Calculated properties

gaseous V(OH)(OEt)3, name: triethoxo(hydroxo)vanadium by ωB97X-D3(BJ) → shortest central atom–ligand distance d(V–O) 1.760 Å, longest center-to-ligand V–O distance 1.795 Å, O-V-O bond angle (min.) 103 degrees, largest ∠O–V–O 114 degrees